- unfunctionalized RuAl(110), ordered monolayer of the alkyne C20H38 (R-C≡CH → RCC* + ½ H2, R = octadecyl), 5.32 × 10¹⁴ molecules/cm², 2 per cell: rev-vdW-DF2 (remark: not checked against measurements; r2SCAN+rVV10's magnetism here may be an artefact) energy of reaction per attached molecule starting from the unfunctionalised substrate and the gas (negative if downhill) -3.53 eV, areal reaction energy ΔE/A (uncoated surface and gas as reference, ΔE < 0 favorable) -18.8 eV/nm², substrate workfunction (WF) before SAM deposition 4.96 eV
- unfunctionalized MgO(100), ordered monolayer of the sulfonic acid C8H18O3S (R-SO3H → RSO3* + H*, R = octyl, H* on a surface anion), 4.55 × 10¹⁴ molecules/cm², 2 per cell: r2SCAN+rVV10 on rev-vdW-DF2 geometries (remark: not checked against measurements) energy of reaction per attached molecule starting from the unfunctionalised substrate and the gas (negative if downhill) -2.84 eV
- bare wurtzite ZnO(10-10), ordered monolayer of the amine C10H6F17N (R-NH2 → RNH2*, R = 1H,1H,2H,2H-perfluorodecyl), 1.99 molecules per nm², 1 per cell: BEEF-vdW on rev-vdW-DF2 geometries (remark: not checked against measurements) energy of reaction per attached molecule starting from the unfunctionalised substrate and the gas (negative if downhill) -2.02 eV
- (111) face of Ge with one Ge–H bond per top-layer atom, ordered monolayer of the alkyne C20H38 (Ge-H* + R-C≡CH → Ge-CH=CHR*, R = octadecyl), 3.61 × 10¹⁴ molecules/cm², 1 per cell: BEEF-vdW on rev-vdW-DF2 geometries (remark: not checked against measurements) energy of reaction per attached molecule starting from the unfunctionalised substrate and the gas (negative if downhill) -2.91 eV
- unmodified aluminum (111), ordered monolayer of the carboxylic acid C7H6O2 (R-COOH → RCOO* + ½ H2, R = phenyl), 4.84 × 10¹⁴ molecules/cm², 2 per cell: BEEF-vdW on rev-vdW-DF2 geometries (remark: not checked against measurements; a thicker slab binds a little more weakly) energy of reaction per attached molecule starting from the unfunctionalised substrate and the gas (negative if downhill) -1.89 eV
- unmodified rhodium (111), ordered monolayer of the amine C4H11N (R-NH2 → RNH2*, R = butyl), 4.02 × 10¹⁴ molecules/cm², 1 per cell: rev-vdW-DF2 (remark: not checked against measurements) energy of reaction per attached molecule starting from the unfunctionalised substrate and the gas (negative if downhill) -1.35 eV, areal reaction energy ΔE/A (uncoated surface and gas as reference, ΔE < 0 favorable) -5.4 eV/nm², substrate workfunction (WF) before SAM deposition 5.46 eV
- unmodified iridium (111), ordered monolayer of the thiol C10H5F17S (R-SH → RS* + ½ H2, R = 1H,1H,2H,2H-perfluorodecyl), 2.62 × 10¹⁴ molecules/cm², 1 per cell: r2SCAN+rVV10 on rev-vdW-DF2 geometries (remark: not checked against measurements; a thicker slab probably binds a little more strongly) energy of reaction per attached molecule starting from the unfunctionalised substrate and the gas (negative if downhill) -2.77 eV
- unmodified nickel (111), ordered monolayer of the sulfonic acid C8H18O3S (R-SO3H → RSO3* + ½ H2, R = octyl), 3.21 × 10¹⁴ molecules/cm², 1 per cell: BEEF-vdW on rev-vdW-DF2 geometries (remark: not checked against measurements) energy of reaction per attached molecule starting from the unfunctionalised substrate and the gas (negative if downhill) -1.16 eV, substrate workfunction (WF) before SAM deposition 5.27 eV